DFT results

## hexagonal gallium nitride, substitutional phosphorus on the nitrogen site, charge +1, spin 1/2, about C1 symmetry, nucleus: Ga with 3 N at 1.93 Å and 1 P at 2.23 Å, 2.23 Å from the atom with the most spin
DD-PBE0 on HSE06 geometries results
remark: the isotropic part lacks core polarization
A_iso(⁶⁹Ga): -43.9 MHz
b(⁶⁹Ga) (axial hf term, A∥ = a + 2b): -1.59 MHz

## monoclinic gallium oxide, defect pair of substitutional carbon on the oxygen site and hydrogen in an interstitial position, charge 0, spin 1/2, on the O site with 3 Ga at a mean 1.91 Å, about Cs symmetry, nucleus: Ga with 4 O at 1.83 to 1.87 Å, 3.51 Å from the atom with the most spin, mean of 2 alike
DD-PBE0 on HSE06 geometries results
remark: this charge is never the stable one; the isotropic part lacks core polarization
A_iso(⁶⁹Ga): -7.55 MHz
b(⁶⁹Ga) (axial hf term, A∥ = a + 2b): 0.30 MHz

## monoclinic IGZO (space group P2/m, monoclinic), defect pair of a gallium-on-zinc antisite and a zinc monovacancy, Ga and Zn ordered in rows, charge 0, spin 1/2, about Cs symmetry, nucleus: Ga with 5 O at 1.86 to 2.15 Å, 4.47 Å from the atom with the most spin, mean of 2 alike
DD-PBE0 on HSE06 geometries results
remark: this charge is never the stable one; the isotropic part lacks core polarization
A_iso(⁶⁹Ga): -6.60 MHz
b(⁶⁹Ga) (axial hf term, A∥ = a + 2b): 0.42 MHz

## zinc-blende gallium arsenide (space group F-43m, cubic), gallium-on-arsenic antisite, charge -1, spin 1/2, about C3v symmetry, nucleus: Ga with 1 Ga at 2.39 Å and 3 As at 2.46 to 2.50 Å, 2.39 Å from the atom with the most spin, mean of 3 alike
PBEsol on HSE06 geometries results
remark: rough, as it's sensitive to the k-mesh; the isotropic part lacks core polarization
A_iso(⁶⁹Ga): 24.4 MHz
b(⁶⁹Ga) (axial hf term, A∥ = a + 2b): 5.17 MHz